Mg substituting for one Ti atom at a depth of 0.2 Å in Si/Ti-terminated Ti5Si3(0001) by BEEF-vdW on rescaled rev-vdW-DF2 geometries (remark: the same calculation in rev-vdW-DF2 missed its lab check on pure metals) -> substitution energy of Mg for Ti relative to bulk Mg and bulk Ti 0.31 eV, energy of segregation from the corresponding site 5.1 Å deep to this site (negative if favorable) -1.08 eV
H in place of one Zr atom 1.1 Å below the Si-terminated ZrSi2(021) surface, axes c < a < b, H sits at the side of the vacancy, whose formation is included by r2SCAN+rVV10 on rescaled rev-vdW-DF2 geometries (remark: the same calculation in rev-vdW-DF2 missed its lab check on pure metals; metastable, as the impurity lies lower away from the site) -> defect formation energy of substitutional H at Zr site, referenced to gaseous ½ H2 and elemental solid Zr 4.32 eV, energy of segregation from the corresponding site 4.6 Å deep to this site (negative if favorable) -0.42 eV
W-doped Ru(10-11) (one substitutional dopant, site 0.3 Å below the surface) by r2SCAN+rVV10 on rescaled rev-vdW-DF2 geometries (remark: the same calculation in rev-vdW-DF2 missed its lab check on pure metals) -> substitution energy of W for Ru relative to bulk W and bulk Ru 0.08 eV, energy of segregation from the corresponding site 4.4 Å deep to this site (negative if favorable) 0.30 eV
Nb in place of one Cu atom in the top plane of the Cu(110) surface by r2SCAN+rVV10 on rescaled rev-vdW-DF2 geometries (remark: the same calculation in rev-vdW-DF2 missed its lab check on pure metals) -> substitution energy of Nb for Cu relative to bulk Nb and bulk Cu 1.88 eV, energy of segregation from the corresponding site 3.7 Å deep to this site (negative if favorable) 0.57 eV
one H atom replacing one Al atom 5.8 Å under the Al-terminated (100) face of RuAl, H relaxed to one side of the vacancy, including the energy of vacancy formation by rev-vdW-DF2 (remark: this method missed its lab check on pure metals) -> defect formation energy of substitutional H at Al site, referenced to gaseous ½ H2 and elemental solid Al 3.97 eV
Nb in place of one Ta atom 4.2 Å below the Si-terminated TaSi2(10-12) surface by rev-vdW-DF2 (remark: this method missed its lab check on pure metals) -> substitution energy of Nb for Ta relative to bulk Nb and bulk Ta -0.23 eV
substitutional potassium on an titanium site in a-Ti35Al15N50, averaged over sites by PBEsol on r2SCAN geometries (remark: not checked against measurements; a learned potential made the glass) -> E_sub (vs. bulk K and bulk Ti) 3.68 eV
substitutional Ir replacing one Ti atom at a depth of 2.2 Å beneath the TiN(100) surface by r2SCAN+rVV10 on rescaled rev-vdW-DF2 geometries (remark: the same calculation in rev-vdW-DF2 missed its lab check on pure metals) -> substitution energy of Ir for Ti relative to bulk Ir and bulk Ti 6.64 eV, energy of segregation from the corresponding site 4.2 Å deep to this site (negative if favorable) -0.43 eV
substitutional Zr atom in the top layer of Ti(0001) by rev-vdW-DF2 (remark: this method missed its lab check on pure metals; magnetic, but relaxed without spin) -> substitution energy of Zr for Ti relative to bulk Zr and bulk Ti -0.15 eV, energy of segregation from the corresponding site 4.5 Å deep to this site (negative if favorable) -0.33 eV
substitutional boron on an ruthenium site in a-Ru80P20, averaged over sites by DFT (r2SCAN) (remark: not checked against measurements; a learned potential made the glass) -> E_sub (vs. bulk B and bulk Ru) 0.18 eV
Ni on one N site 4.8 Å below the N-terminated ε-TaN(10-11) surface by BEEF-vdW on rescaled rev-vdW-DF2 geometries (remark: the same calculation in rev-vdW-DF2 missed its lab check on pure metals) -> substitution energy (Ni taken from ferromagnetic solid Ni, N returned to gaseous NH3 minus 3/2 H2) 5.37 eV
Zr in place of one Si atom 3.2 Å below the Si-terminated Mo3Si(110) surface by rev-vdW-DF2 (remark: this method missed its lab check on pure metals) -> substitution energy of Zr for Si relative to bulk Zr and bulk Si 2.16 eV
Zr in place of one Si atom 5.0 Å below the Ni/Si-terminated NiSi(010) surface, axes b < a < c by rev-vdW-DF2 (remark: this method missed its lab check on pure metals) -> substitution energy of Zr for Si relative to bulk Zr and bulk Si 0.93 eV
substitutional germanium on an tantalum site in a-Ta50N32O18, averaged over sites by DFT (r2SCAN) (remark: not checked against measurements; a learned potential made the glass) -> E_sub (vs. bulk Ge and bulk Ta) 1.78 eV
Nb-doped Pd(111) (one substitutional dopant, site 2.3 Å below the surface) by BEEF-vdW on rescaled rev-vdW-DF2 geometries (remark: the same calculation in rev-vdW-DF2 missed its lab check on pure metals) -> substitution energy of Nb for Pd relative to bulk Nb and bulk Pd -2.91 eV, energy of segregation from the corresponding site 4.5 Å deep to this site (negative if favorable) -0.24 eV
Cu in place of one Si atom 0.7 Å below the Si/Ti-terminated TiSi(210) surface, axes b < c < a by BEEF-vdW on rescaled rev-vdW-DF2 geometries (remark: the same calculation in rev-vdW-DF2 missed its lab check on pure metals) -> substitution energy of Cu for Si relative to bulk Cu and bulk Si 1.69 eV, energy of segregation from the corresponding site 5.0 Å deep to this site (negative if favorable) 0.28 eV
single H_Si substitution in the top atomic plane of the Si-terminated (021) surface of C49-TiSi2, axes a < c < b, H sits at the side of the vacancy, whose formation is included by RPBE on rescaled rev-vdW-DF2 geometries (remark: the same calculation in rev-vdW-DF2 missed its lab check on pure metals; the real surface would probably be partly covered by its own adatoms) -> defect formation energy of substitutional H at Si site, referenced to gaseous ½ H2 and elemental solid Si 0.09 eV, energy of segregation from the corresponding site 5.4 Å deep to this site (negative if favorable) -1.40 eV
isolated Sc impurity on an outermost-layer site of the (111) surface of ferromagnetic Ni by BEEF-vdW on rescaled rev-vdW-DF2 geometries (remark: the same calculation in rev-vdW-DF2 missed its lab check on pure metals) -> Sc_Ni defect formation energy (μ_Sc from solid Sc, μ_Ni from ferromagnetic bulk Ni) -1.72 eV, energy of segregation from the corresponding site 4.0 Å deep to this site (negative if favorable) -0.70 eV
substitutional titanium on an palladium site in a-Pd80Si20, averaged over sites by RPBE on r2SCAN geometries (remark: not checked against measurements; a learned potential made the glass) -> E_sub (vs. bulk Ti and bulk Pd) -0.84 eV
substitutional Sb atom in the top layer of Mo(100) by RPBE on rescaled rev-vdW-DF2 geometries (remark: the same calculation in rev-vdW-DF2 missed its lab check on pure metals) -> ΔE_sub (Sb from SbH3(g) − 3/2 H2(g), Mo to Mo(s)) -2.95 eV, energy of segregation from the corresponding site 4.6 Å deep to this site (negative if favorable) -3.15 eV
substitutional rhenium on an tantalum site in a-Ru37Ta37N26, averaged over sites by PBEsol on r2SCAN geometries (remark: not checked against measurements; a learned potential made the glass; only 2 sites gave a value) -> E_sub (vs. bulk Re and bulk Ta) 1.90 eV
substitutional niobium on an tantalum site in a-Ta50Si20N30, averaged over sites by PBEsol on r2SCAN geometries (remark: not checked against measurements; a learned potential made the glass) -> E_sub (vs. bulk Nb and bulk Ta) -0.15 eV
one titanium atom incorporated on the cobalt sublattice of CoSi2 at 3.8 Å below the Co/Si-terminated (110) face, off-site relaxation of Ti by rev-vdW-DF2 (remark: this method missed its lab check on pure metals; metastable, as the impurity lies lower away from the site) -> Ti_Co defect formation energy (μ_Ti from solid Ti, μ_Co from ferromagnetic bulk Co) 1.91 eV
Sc-doped Rh(110) (one substitutional dopant, site 5.2 Å below the surface) by rev-vdW-DF2 (remark: this method missed its lab check on pure metals; run without spin, though it may be magnetic) -> substitution energy of Sc for Rh relative to bulk Sc and bulk Rh -2.14 eV